Calculated properties

rev-vdW-DF2 gives the H-transfer step from adsorbed CH$_{2}$NH to the Mo(321) surface, CH$_{2}$NH* → CHNH* + H* (remark: this method missed its lab check) a forward activation barrier from the adsorbed reactant of 0.45 eV and a saddle-point energy with respect to the gaseous reactant of -2.23 eV.
PBEsol ΔSCF on r2SCAN+rVV10 geometries gives a Ge atom (bonded to 4 Cl, and to O of the surface) of intact adsorbed GeCl4 on Al$_{2}$O$_{3}$ (amorphous, 7.2 surface OH per nm²) (coverage 0.90 per nm²) (remark: not checked against measurements; one small patch, and a learned potential made the glass; the surface is metastable, as it has a lower form; a 3p hole stands in for the 3d one; a bond of the surface opens) a XPS chemical shift of Ge 3d5/2 vs. Ge bonded to 4 Cl in GeCl$_{4}$(g) of -1.99 eV.
DD-PBE0 on HSE06 geometries gives a complex of a nitrogen dopant on an oxygen site and a missing oxygen atom in β-gallium oxide (charge +2, spin 1/2, on the O site with 4 Ga at a mean 2.01 Å and the O site with 3 Ga at a mean 1.87 Å, about C1 symmetry, nucleus: Ga with 3 O at 1.83 to 1.87 Å and 1 N at 1.90 Å, 1.9 Å from the atom with the most spin) (remark: the isotropic part lacks core polarization) an isotropic hf interaction constant a of ⁶⁹Ga of -118 MHz and a Ga-69 dipolar hyperfine constant A$_{dip}$ (A∥ = A$_{iso}$ + 2A_dip) of 2.81 MHz.
transition-state theory on PBE0-D3(BJ) predicts that the gas-phase reaction Ga(OtBu)3 + H2O → Ga(OH)(OtBu)2 + tBuOH (remark: not checked against measurements; the saddle lies below the separated products; the reactants first form a complex; the barrier from the reactants' complex may be much higher) has a decadic logarithm of the rate per molecule (s⁻¹) at T = 200 °C with 100 Pa of the co-reactant of 6.5, a decadic logarithm of the rate per molecule (s⁻¹) at T = 300 °C with 100 Pa of the co-reactant of 5.8 and a decadic logarithm of the rate per molecule (s⁻¹) at T = 400 °C with 100 Pa of the co-reactant of 5.3.
HSE06 predicts that epsilon-Cu$_{3}$Sn (Pmmn, #59) (with the a axis shorter than b) (remark: not checked against measurements) has a Fermi surface area (both spin channels included) of 30.7 Å⁻², a mean Fermi velocity v$_{F}$ of 13.0 ×10⁵ m/s and a g(E$_{F}$), electronic density of states per atom at the Fermi level of 0.211 states/(eV atom).
rev-vdW-DF2 predicts that CH$_{3}$NC(CH$_{2}$)NCH$_{3}$ adsorbed on RhSi(011) (MnP type, b < a < c setting) with Si termination (remark: this method missed its lab check) has a formation energy taking CH$_{4}$(g), NH$_{3}$(g) and H$_{2}$(g) as reference states of 3.57 eV.
r2SCAN-D4//ωB97X-D3(BJ) gives the product complex of the gas-phase ligand exchange Cu(acac)2 + BH3 → CuH(acac) + BH2OC(CH3)(CHC(CH3)(O)) (doublet; acac: acetylacetonate) (remark: not checked against measurements) an enthalpy change from the free reactants at 298 K of -84.5 kJ/mol.
HSE06 gives a Ru vacancy in a stack of amorphous SiO2 between Ru(0001) electrodes with 1.1 more O per nm² (in the electrode's outer plane at interface 1, at a site bonded to 1 O + 9 Ru, 10.5×10¹³ per cm²) (remark: one site in one model; run without spin; only its sign was checked against measurements) a shift in electron barrier height (positive if the EWF increases) of -0.05 eV.
rev-vdW-DF2 gives C in place of one Rh atom 2.3 Å below the Al/Rh-terminated RhAl(110) surface (C relaxes off the site) (remark: this method missed its lab check on pure metals; metastable, as the impurity lies over 1 eV lower away from the site) a formation energy of substitutional C at the Rh site with respect to CH$_{4}$(g) − 2 H$_{2}$(g) and Rh(s) of 6.15 eV and a segregation energy relative to the equivalent site 4.3 Å below the surface (negative if this site is favored) of -0.36 eV.
HSE06 on r2SCAN geometries predicts that a Ga atom (bonded to 4 O; 3.39 Å from the defect) at an O vacancy holding one H (charge -1; as H on metal; the missing O was bonded to 2 In and 2 Zn; nearest metals Zn at 1.6 Å, Zn at 2.2 Å, In at 2.3 Å, In at 2.6 Å and Zn at 3.1 Å) in amorphous InGaZnO4 (remark: such values missed their lab check; a learned potential made the glass; it may ionize in a larger cell; metals trap two of the electrons, and in HSE06 such forms are almost never as stable as charge +1; includes a lasting rearrangement of the glass; the sign means little, as η is near 1) has a ⁷¹Ga quadrupole coupling constant (C_Q) of -7.5 MHz.
r2SCAN gives an O$_{2}$_i molecule in a-In-Ga-Zn-O at an In:Ga:Zn atomic ratio of 1:1:4 (at a site beside a void where it rests at charge 0 as a triplet O2 molecule, with O bonded to Zn at 2.44 Å, and O bonded to no metal) (remark: a learned potential made the glass; not checked against measurements, and a related check on crystals missed; one site in one model) a charge-state transition level (0/2-) under the CBM of 0.40 eV, a charge-state transition level (0/1-) under the CBM of 0.72 eV and a charge-state transition level (1-/2-) under the CBM of 0.09 eV.
r2SCAN+rVV10//rev-vdW-DF2 gives CH$_{3}$N/t-MoSi$_{2}$(112) (Si-terminated) (remark: the same calculation in rev-vdW-DF2 missed its lab check) a formation energy taking CH$_{4}$(g), NH$_{3}$(g) and H$_{2}$(g) as reference states of 0.35 eV.
a collision-limit estimate on ωB97M-V//PBE0-D3(BJ) gives the gas-phase reaction NbF4(hmds) → NbF4 + hmds (hmds: bis(trimethylsilyl)amido) (remark: not checked against measurements) a log10 k$_{∞}$ (s⁻¹), upper bound, 200 °C of -19.7, a log10 k$_{∞}$ (s⁻¹), upper bound, 300 °C of -12.5 and a log10 k$_{∞}$ (s⁻¹), upper bound, 400 °C of -7.5.
ωB97M-V//ωB97X-D3(BJ) predicts that the gas-phase dissociative ionization e⁻ + TiCl4(PMe3) → TiCl4 + PMe3⁺ + 2 e⁻ (remark: not checked against measurements) has a 0 K thermochemical threshold energy of 8.62 eV.
HSE06 predicts that C on O's site next to a vacancy of O in monoclinic ZrO2 (P21/c) (charge -1, spin 1/2, on the O site with 4 Zr at a mean 2.21 Å and the O site with 3 Zr at a mean 2.09 Å, about C1 symmetry, nucleus: Zr with 5 O at 2.07 to 2.32 Å and 1 C at 2.10 Å, 3.47 Å from the atom with the most spin) (remark: hardly checked against measurements for such a metal; much of the isotropic part may be the PAW potential's error; the isotropic part is numerically unsure by about 3 MHz; the orbital term is left out, and may be large; the isotropic part lacks core polarization) has a smallest-magnitude principal value of the ⁹¹Zr hyperfine tensor of 2.08 MHz, an A(⁹¹Zr) principal value (middle in magnitude) of 8.69 MHz and a ⁹¹Zr hyperfine interaction tensor eigenvalue of greatest magnitude of -16.2 MHz.
PBEsol + non-self-consistent spin-orbit coupling on rescaled r2SCAN geometries predicts that a freestanding (110) thin film (t = 0.65 nm) of zirconium nitride (ZrN) (Fm$\bar{3}$m, #225) (4 atomic layers, 300 K, current along [001]) (remark: not checked against measurements; functionals differ widely on its moments) has a ballistic conductance divided by width (G$_{b}$/W) of 4.29 G₀/nm, a specific ballistic conductance G$_{b}$/A of 0.516 ×10¹⁵ S/m², a conductance per unit cross section relative to bulk in the ballistic limit of 0.490 and a conductivity normalised by its bulk value at the same constant τ of 0.286.
HSE06 predicts that O-vacancy defect near the interface of an amorphous Hf$_{0.5}$Zr$_{0.5}$O$_{2}$ film on amorphous SiO$_{2}$ (3.1 Å into the amorphous SiO2 from interface 1, at a site bonded to 2 Si, Fermi level at the VBM of amorphous Hf0.5Zr0.5O2, against O2 molecules) (remark: one site in one model; not converged with the cell's size; not checked against measurements) has a formation energy (q = +2) of 0.25 eV.
RPBE//r2SCAN+rVV10 gives the etch step (*O)SiF3 + HF(g) + HF(g) → *OH + HF(g) + SiF4(g) (HF breaking the last Si-O back bond, with a second HF as the proton's relay; once the site has reacted with 1 HF) on amorphous SiO2 with 4.1 OH per nm² (at a site where one Si atom starts bonded to F at 1.56, F at 1.57, F at 1.57, O at 1.59 Å, 1.45 nm² cell) (remark: not checked against measurements; one patch of a glass that a learned potential made; one site of one small amorphous model; the surface is metastable, as it has a lower form) a coadsorption energy of the two molecules before reaction (negative = bound) of -0.79 eV, a reaction energy from the separated reactants to the separated products of -0.55 eV, an energy change from the separated reactants to the products as adsorbed, desorption not included of -0.53 eV and a total desorption energy of both gaseous products of -0.02 eV.
transition-state theory on rev-vdW-DF2//r2SCAN+rVV10 predicts that the reaction WF6 → WF5* + F* at a full inhibitor layer of aniline (bound by aniline → C6H6N* + ½ H2; 4.5 per nm²) on bare TiN(100) (1.78 nm² cell, gas at 10 Pa) (remark: not checked against measurements; from a constrained structure, not a true saddle; other bonds change too; the top may be a constrained point on the way into the layer; with estimated vibrations) has a base-10 logarithm of the per-site net rate in s⁻¹ at 250 °C, assuming no competing reactions of -12.0, a base-10 logarithm of the per-site net rate in s⁻¹ at 400 °C, assuming no competing reactions of -9.2 and a base-10 logarithm of the per-site net rate in s⁻¹ at 550 °C, assuming no competing reactions of -7.4.
PBE0-D3(BJ)//ωB97X-D3(BJ) predicts that the gas-phase ion-pair formation e⁻ + Ti(OEt)4 → Ti(OEt)3⁺ + OEt⁻ + e⁻ (remark: not checked against measurements) has a 0 K thermochemical threshold energy of 8.82 eV.
r2SCAN+rVV10 predicts that tetragonal (P42/nmc) HfO2 with Ce on 6.25% of the cation sites (clamped to the polar phase's (001) plane at 0% biaxial strain, in its own lowest orientation, one quasi-random Hf30Ce2O64 cell) has a mean Bader charge on Ce atoms of 2.42 e, a mean Bader charge on Hf atoms of 2.74 e and a mean Bader charge on O atoms of -1.36 e.
RPBE-D3//r2SCAN+rVV10 predicts that NH3 adsorbed on bare wurtzite ZnO(10-10) (coverage 0.75 per nm², intact) has an adsorption energy E$_{ads}$ (negative = exothermic) of -1.39 eV.
transition-state theory on r2SCAN+rVV10 predicts that the etch step *W + *O → WO(g) (the W is an adatom, and takes O from the terrace) on W(110) with 0.9 O per nm² on its terrace (1.13 nm² cell) (remark: not checked against measurements; a higher saddle may lie on the way; the products lie above the transition state) has a log10 k for crossing the barrier at 25 °C (k in s⁻¹) of -10.5, a log10 k for crossing the barrier at 250 °C (k in s⁻¹) of -0.6 and a log10 k for crossing the barrier at 600 °C (k in s⁻¹) of 4.7.
RPBE//r2SCAN+rVV10 gives the etch reaction MgF2(s) + CH4(g) → MgF(CH3)(g) + HF(g) of bulk MgF2 (P42/mnm) (remark: only r2SCAN+rVV10 has a lab check's verdict) a total reaction energy per atom removed of 4.96 eV.